DFT results

LC-ωPBE-D3(BJ)/SMD//B3LYP-D4 gives Si–O bond cleavage in SiH₂(OH)–OSiH₃ (hydrogen silsesquioxane cluster model) by HF with H₃O⁺ in aqueous solution (3 additional explicit water molecules, 1 M preassociated etchant, associative pathway) (remark: this method missed its lab check; in ωB97M-V/SMD it lies below a neighboring minimum, so is no barrier from that side) a G(TS2) − G(separated reactants) for H transfer at 25 °C of 38.6 kJ mol⁻¹, a relative Gibbs energy of the third transition state (hydrogen transfer, 25 °C, separated reactants = 0) of 44.6 kJ mol⁻¹ and a ΔG‡ of TS4 (Si–O bond scission) measured from the separated reactants at 25 °C of 29.8 kJ mol⁻¹. B2GP-PLYP-D3(BJ)//ωB97X-D3(BJ) gives gaseous SiOF(OH) (name: fluoro(hydroxo)oxosilicon) (remark: not checked against measurements) a vertical ionisation energy (VIE) of 11.64 eV, an IP_ad of 10.98 eV, an electron affinity at the fixed neutral geometry of 0.20 eV, an adiabatic electron affinity (AEA) of 1.01 eV and a VDE (anion) of 2.30 eV. LAK on r2SCAN geometries predicts that an O atom (bonded to 1 In, 2 Ga and 1 Zn; 2.97 Å from the defect) at an O vacancy (charge +2; the missing O was bonded to 1 In, 1 Ga and 2 Zn; nearest metals Zn at 2.0 Å, Ga at 2.1 Å, Zn at 2.1 Å, In at 2.9 Å and Zn at 3.1 Å) in low-density a-InGaZnO₄ (ρ = 4.75 g/cm³) (remark: such values missed their lab check; a learned potential made the glass) has a ¹⁷O quadrupolar coupling constant C_Q of -3.48 MHz. HSE06 ΔSCF on r2SCAN+rVV10 geometries gives a Cl atom (in Cl4Si2; bonded to Si; one of 2 alike) of reacted Si2Cl6 (split into Cl4Si2 (on Hf and O) and 2 × Cl (on Hf)) on bare monoclinic HfO2(-111) (coverage 0.76 per nm²) (remark: not checked against measurements; other products may be lower) an E_B(Cl 2p3/2) − E_B(Cl 2p3/2, Cl bonded to Si in Si₂Cl₆ gas) of -0.88 eV. PBEsol at r2SCAN's lattice gives the complex formed by a substitutional Si impurity at the Hf site and a Zr-site vacancy in ordered Hf₀.₅Zr₀.₅O₂ (space group Pc, No. 7) (polar orthorhombic phase, Hf and Zr in alternate (001) planes, charge -4, C1 symmetry, local vibrational mode: the highest of 4, mainly a stretch of O-Si) (remark: its lab check passed, but had no case like this) a harmonic wavenumber of 1025 1/cm. r2SCAN+rVV10 gives antipolar orthorhombic (Pbca) ZrO2 with Al on 6.25% of the cation sites and compensating vacancies on 1.56% of the O sites (clamped to the polar phase's (001) plane at +2% biaxial strain, in its own lowest orientation, one quasi-random Zr30Al2O63 cell) (remark: not checked against measurements) a shortest pseudocubic lattice parameter of 4.936 Å, an intermediate pseudocubic lattice parameter of 5.145 Å and a longest edge of the pseudocubic cell of 5.362 Å. r2SCAN meta-GGA gives an additional H atom in a-Ta₂N (most stable site in one supercell, with Ta atoms at 1.90, 2.04 and 2.05 Å) (remark: a learned potential made the glass) a H net atomic charge (Bader partitioning) of -0.56 e, an estimated hydrogen partial volume v_H of 1.1 Å3 and a maximum atomic displacement in the host (occurring for Ta) of 0.08 Å. HSE06+D3(BJ)//r2SCAN+rVV10 predicts that a single Cu adatom on bare α-quartz SiO2(0001), closed by siloxane bridges (remark: the same calculation in r2SCAN+rVV10 missed its lab check on metal adatoms) has an adatom binding energy relative to the free atom (negative = bound) of -0.119 eV. r2SCAN+rVV10 on rescaled rev-vdW-DF2 geometries predicts that N in place of one Si atom in the top plane of the Si-terminated hexagonal MoSi2(10-11) surface (N relaxes off the site) (remark: the same calculation in rev-vdW-DF2 missed its lab check on pure metals) has a formation energy of substitutional N at the Si site relative to NH₃(g) − 3/2 H₂(g) and Si(s) of 0.99 eV and an E_segr from a like site at 4.5 Å depth to this site (negative if exothermic) of -2.95 eV. transition-state theory on HSE06-D3(BJ) on r2SCAN+rVV10 geometries gives Kr/graphene (single atom, free-standing sheet, C₆-ring vacancy with its 6 edge atoms replaced by O) (remark: not checked against measurements; rough, by a factor of ten or more; no tunnelling) a log10 of the through-sheet barrier-crossing rate (s⁻¹ per pore, from the gas phase at 1 bar, 25 °C) of -5.9 and a log10 of the through-sheet barrier-crossing rate (s⁻¹ per pore, from the gas phase at 1 bar, 400 °C) of 0.7. r2SCAN-D4//ωB97X-D3(BJ) gives the gas-phase ligand exchange Ir(acac)(cod) + Si2H6 → IrH(cod) + CH3C(O)CHC(CH3)OSiH2SiH3 (acac: acetylacetonate, cod: 1,5-cyclooctadiene) (remark: not checked against measurements) an enthalpy of the singlet transition state for step 2 of 2 relative to the separated reactants at 298 K of 71.3 kJ mol⁻¹. transition-state theory on r2SCAN+rVV10 gives the reaction Cl* + GeH4 → H* + GeH3Cl on dimerized Si(100)-(2×1) surface saturated with one Cl atom per dimer atom (surface cell area 1.18 nm², p = 10 Pa) (remark: this method missed its lab check on sticking probabilities) a lg(r_net / s⁻¹) per site, competing pathways excluded, T = 150 °C of -17.0, a lg(r_net / s⁻¹) per site, competing pathways excluded, T = 250 °C of -13.4, a lg(r_net / s⁻¹) per site, competing pathways excluded, T = 350 °C of -10.9 and a lg(r_net / s⁻¹) per site, competing pathways excluded, T = 450 °C of -9.1. r2SCAN+rVV10//rev-vdW-DF2 gives the reaction Ir(MeCp)(chd)* → Ir(chd)* + (MeCp)* on Ir(111) (chd: 1,3-cyclohexadiene) (remark: this method puts whole depositions too far uphill) an energy of reaction with all species adsorbed separately of -3.18 eV. DFT-LDA predicts that Zn and Ge co-doped wurtzite AlN (25% and 25% of cation sites, respectively) (unstressed, disorder represented by a single Al₂₄Zn₁₂Ge₁₂N₄₈ quasirandom cell) has an ε_11^S (static, ⊥ c) of 9.57 and an ε_zz (static, z ∥ c) at constant strain of 10.57. HSE06 on r2SCAN geometries predicts that a primary knock-on nitrogen atom in Si₃N₄ (β-Si3N4 structure, on a threefold axis, bonded to 3 Si, 182-atom cell at 0 K, kicked along [-0.73 0.22 0.51 1], 40° from pointing at a bonded neighbour, on a line that passes 0.4 Å from the Si atom 4.3 Å ahead, one trajectory after a recoil of 15.7 eV) (remark: not checked against measurements) has an excess potential energy ΔE_pot over the pristine lattice at the trajectory's highest-energy snapshot of 13.06 eV. r2SCAN+rVV10 gives the reaction Mn* + 2 Cl* + Hacac(g) → Mn vacancy + MnCl(acac)(g) + HCl(g) at a top Mn atom (originally bonded to 5 Cl) on MnCl₂(101̄4) slab (1.58 nm² slab cell) (remark: this method missed its lab check on which materials etch) an energy of the overall reaction per atom removed of 2.65 eV. r2SCAN+rVV10 predicts that a 4-layer stack of BN in Ab Ca Ab Bc stacking (atomic planes listed from the bottom, A/B/C for anions and a/b/c for cations) (remark: not checked against measurements) has an average electrostatic potential at the atoms of layer 2 relative to those of layer 1 (layers numbered from the bottom) of -90.4 mV, a transferred electron density Δn from layer 1 (lower) to layer 2 (upper) of 2.98 ×10¹² cm⁻², an average electrostatic potential at the atoms of layer 3 relative to those of layer 2 (layers numbered from the bottom) of 119.8 mV, a transferred electron density Δn from layer 2 (lower) to layer 3 (upper) of -3.23 ×10¹² cm⁻², an average electrostatic potential at the atoms of layer 4 relative to those of layer 3 (layers numbered from the bottom) of 94.0 mV and a transferred electron density Δn from layer 3 (lower) to layer 4 (upper) of -2.94 ×10¹² cm⁻². HSE06 hybrid DFT predicts that substitutional B on the Sn site in freestanding 1T-SnS₂ monolayer (remark: not checked against measurements) has a formation energy when neutral (from α-B and α-Sn) of 2.25 eV. transition-state theory on optB88-vdW//r2SCAN+rVV10 predicts that the reaction OctSH → C8H17S* + H* (by S-H scission; OctSH = 1-octanethiol) on bare Mo(110) (1.54 nm² cell, gas at 10 Pa) (remark: r2SCAN+rVV10 missed its lab check on sticking probabilities; an upper limit; no saddle was found) has a lg(r_net / s⁻¹) per site, competing pathways excluded, T = 150 °C of 4.3, a lg(r_net / s⁻¹) per site, competing pathways excluded, T = 250 °C of 4.3, a lg(r_net / s⁻¹) per site, competing pathways excluded, T = 350 °C of 4.2 and a lg(r_net / s⁻¹) per site, competing pathways excluded, T = 450 °C of 4.2. HISS + transition-state theory with r2SCAN prefactors predicts that V_O in amorphous In-Ga-Zn-O (In:Ga:Zn = 5:1:6 at. ratio) (162-atom cell, configuration 6) (remark: a learned potential made the glass; not checked against measurements) has a defect diffusivity at 100 °C in charge state +2, as log10(D in cm²/s) of -14.5, a defect diffusivity at 200 °C in charge state +2, as log10(D in cm²/s) of -11.5, a defect diffusivity at 300 °C in charge state +2, as log10(D in cm²/s) of -9.6 and a defect diffusivity at 400 °C in charge state +2, as log10(D in cm²/s) of -8.4. CCSD(T)//ωB97X-D3(BJ) gives the gas-phase ion-pair formation e⁻ + Mg(NH2)(OiPr) → Mg(OiPr)⁺ (rearranged) + NH2⁻ + e⁻ (remark: not checked against measurements) a thermodynamic energy threshold E_thr at 0 K of 9.97 eV. ωB97M-V/C-PCM//B3LYP-D4 predicts that the Si–Ge bond-breaking reaction in the etching of SiGe by aqueous HF₂⁻ with NH₄⁺, modeled by the SiH₂(GeH₃)-GeH₃ cluster (3 additional explicit water molecules, 1 M preassociated etchant, associative pathway) (remark: this method missed its lab check; the change with temperature is unreliable; rough, as its top isn't a saddle; ωB97M-V's barriers for Ge and SiGe are far above those from measured etch rates) has a log10 of the reaction rate per bond in 1/s from the Eyring equation at 80 °C with the preassociated etchant complex at 1 M of -2.3. HSE06 hybrid DFT predicts that amorphous indium zinc oxide (2:1 In:Zn) with one O replaced by F (O site, d(In–O) = 2.04, 2.05, 2.11 Å in the defect-free cell, E_F = E_CBM, chemical potentials from ½F₂ and ½O₂) (remark: a learned potential made the glass; not checked against measurements; one site in one model; the ion has left its site, so it's more like an interstitial near a neutral vacancy) has an energy required to form the defect in charge state -1 of 0.54 eV. DD-RSH-CAM gives a substitutional N impurity at the O site in monoclinic ZrO₂ (space group P2₁/c, No. 14) (4e site, 3 Zr + 1 O neighbors, mean distance 2.21 Å) a nearest-neighbour N–O distance, charge state +5 of 1.23 Å, a N displacement from the ideal lattice site, charge state +5 of 1.14 Å, a nearest-neighbour N–O distance, charge state +4 of 1.30 Å, a N displacement from the ideal lattice site, charge state +4 of 1.02 Å, a nearest-neighbour N–O distance, charge state +3 of 1.24 Å and a N displacement from the ideal lattice site, charge state +3 of 0.90 Å.